{"compound": "bixbyite indium(III) oxide", "space_group": "Ia-3", "system": "complex formed by hafnium at the indium position and a vacant indium site, ground-state configuration along the migration path", "method": "DFT (r2SCAN)", "remark": "not checked against measurements", "defect relaxation volume in charge state -2 at E_F = E_VBM [Å3]": 3.8, "relaxation volume in charge state -2 with the Fermi level at the conduction band minimum [Å3]": -7.0}
{"compound": "monoclinic hafnia", "space_group": "P21/c", "system": "bromine at the oxygen position, charge-state-specific ground-state geometry", "method": "hybrid DFT (HSE06)", "remark": "not checked against measurements", "defect relaxation volume in charge state +1 at E_F = E_VBM [Å3]": 7.1, "relaxation volume in charge state +1 with the Fermi level at the conduction band minimum [Å3]": 7.2, "strain derivative of the defect formation energy, dE_f/dε, for biaxial tension in the (001) plane, q = +1, E_F at the VBM [meV/%]": -295, "dE_f/dε (uniaxial stress ∥ [100], tensile ε > 0, q = +1, E_F = E_VBM) [meV/%]": -1}
{"compound": "wurtzite aluminum nitride", "space_group": "P63mc", "system": "manganese at the aluminum position, charge-state-specific ground-state geometry", "method": "DD-r2SCAN", "remark": "not checked against measurements", "relaxation volume of the defect with charge 0 [Å3]": 3.0, "rate of change of formation energy with (001) in-plane biaxial tensile strain at charge 0 [meV/%]": -135, "slope of defect formation energy vs. axial tensile strain, uniaxial stress in the [100] direction, q = 0 [meV/%]": -48}
{"compound": "3C-SiC", "space_group": "F-43m", "system": "N on C's site next to interstitial H, in its lowest form at each charge", "method": "hybrid DFT (HSE06)", "remark": "the pair may not be bound; not checked against measurements", "defect relaxation volume in charge state +2 at E_F = E_VBM [Å3]": -0.5, "relaxation volume in charge state +2 with the Fermi level at the conduction band minimum [Å3]": -1.4, "minimum dE_f/dε over defect orientations for biaxial tensile strain in the (001) plane, q = +2, E_F at the VBM [meV/%]": -15, "upper bound over defect orientations of the formation energy change per unit tensile biaxial strain in the (001) plane, charge +2, Fermi level at VBM [meV/%]": 23, "lowest slope of formation energy vs. tensile strain among defect orientations, uniaxial stress along [110], charge +2, Fermi level at the valence band maximum [meV/%]": -28, "max. dE_f/dε over orientations (uniaxial stress ∥ [110], tensile ε > 0, q = +2, E_F = E_VBM) [meV/%]": 29}
{"compound": "diamond cubic silicon", "space_group": "Fd-3m", "system": "tin-vacancy complex, ground-state configuration along the migration path", "method": "DFT (r2SCAN)", "remark": "this method missed its lab check", "defect relaxation volume in charge state -1 at E_F = E_VBM [Å3]": -10.9, "relaxation volume in charge state -1 with the Fermi level at the conduction band minimum [Å3]": -8.1}
{"compound": "CaF2-type cobalt disilicide", "system": "magnesium at the cobalt position", "method": "DFT (r2SCAN)", "remark": "not checked against measurements", "relaxation volume [Å3]": 14.9, "slope of the defect formation energy versus biaxial strain in the (001) plane (tensile positive) [meV/%]": -146, "formation energy change per unit tensile strain under [100] uniaxial stress [meV/%]": -46}
{"compound": "zincblende indium(III) phosphide", "space_group": "F-43m", "system": "complex formed by aluminum at the indium position and a vacant indium site, ground-state configuration along the migration path", "method": "DFT (r2SCAN)", "remark": "this method missed its lab check", "defect relaxation volume in charge state -3 at E_F = E_VBM [Å3]": -31.0, "relaxation volume in charge state -3 with the Fermi level at the conduction band minimum [Å3]": -72.0}
{"compound": "AlSb", "space_group": "F-43m", "system": "Ga on Al's site at the intrinsic stacking fault on (111), charge 0", "method": "r2SCAN (VASP)", "V_rel (far from the fault) [Å3]": -1.3}
{"compound": "quartz-type germania", "system": "interstitial fluorine atom, ground-state configuration along the migration path", "method": "DFT-PBEsol", "remark": "a rival form or path lies close; not checked against measurements", "defect relaxation volume in charge state -1 at E_F = E_VBM [Å3]": 16.1, "relaxation volume in charge state -1 with the Fermi level at the conduction band minimum [Å3]": 11.1}
{"compound": "diamond (carbon)", "system": "substitutional gallium dopant, charge-state-specific ground-state geometry", "method": "DFT (r2SCAN)", "defect relaxation volume in charge state -1 at E_F = E_VBM [Å3]": 11.0, "relaxation volume in charge state -1 with the Fermi level at the conduction band minimum [Å3]": 10.1, "strain derivative of the defect formation energy, dE_f/dε, for biaxial tension in the (001) plane, q = -1, E_F at the VBM [meV/%]": -550, "dE_f/dε (uniaxial stress ∥ [110], tensile ε > 0, q = -1, E_F = E_VBM) [meV/%]": -272}
{"compound": "IGZO (InGaZnO4)", "space_group": "P2/m", "system": "interstitial arsenic atom, ordered-cation model, at the energy minimum of the migration pathway", "method": "hybrid DFT (HSE06)", "remark": "a rival form or path lies close; not checked against measurements", "defect relaxation volume in charge state +3 at E_F = E_VBM [Å3]": 31.6, "relaxation volume in charge state +3 with the Fermi level at the conduction band minimum [Å3]": 42.7}
{"compound": "copper dialuminide (CuAl2)", "space_group": "I4/mcm", "system": "interstitial bromine atom, ground-state configuration, 4 Al and 4 Cu around Br, matrix Al forced out of lattice positions", "method": "DFT (r2SCAN)", "remark": "rough, from a coarse k-mesh", "relaxation volume [Å3]": 35.2}
{"compound": "fcc aluminum", "system": "substitutional hafnium dopant", "method": "DFT-PBEsol", "remark": "this method missed its lab check", "relaxation volume [Å3]": 5.7, "slope of the defect formation energy versus biaxial strain in the (111) plane (tensile positive) [meV/%]": -33, "formation energy change per unit tensile strain under [100] uniaxial stress [meV/%]": -9}
{"compound": "cobalt monosilicide (CoSi)", "space_group": "P213", "system": "C at a vacancy trap on the Si sublattice, C coordinated by 7 Co", "method": "DFT (r2SCAN)", "remark": "rough, from a coarse k-mesh", "relaxation volume [Å3]": -2.8}
{"compound": "wurtzite gallium(III) nitride", "space_group": "P63mc", "system": "rhodium at the gallium position, charge-state-specific ground-state geometry", "method": "hybrid DFT (HSE06)", "remark": "not checked against measurements", "defect relaxation volume in charge state +1 at E_F = E_VBM [Å3]": 3.1, "relaxation volume in charge state +1 with the Fermi level at the conduction band minimum [Å3]": 9.2, "strain derivative of the defect formation energy, dE_f/dε, for biaxial tension in the (001) plane, q = +1, E_F at the VBM [meV/%]": -130, "lowest slope of formation energy vs. tensile strain among defect orientations, uniaxial stress along [100], charge +1, Fermi level at the valence band maximum [meV/%]": -88, "max. dE_f/dε over orientations (uniaxial stress ∥ [100], tensile ε > 0, q = +1, E_F = E_VBM) [meV/%]": -22}
{"compound": "CsCl-type ruthenium aluminide", "system": "manganese at the ruthenium position", "method": "DFT (r2SCAN)", "remark": "not checked against measurements", "relaxation volume [Å3]": 1.5, "local moment of the impurity atom [Bohr magnetons]": 3.4, "change in total magnetic moment due to the defect [Bohr magnetons]": 1.4, "slope of the defect formation energy versus biaxial strain in the (001) plane (tensile positive) [meV/%]": -22, "formation energy change per unit tensile strain under [100] uniaxial stress [meV/%]": -7}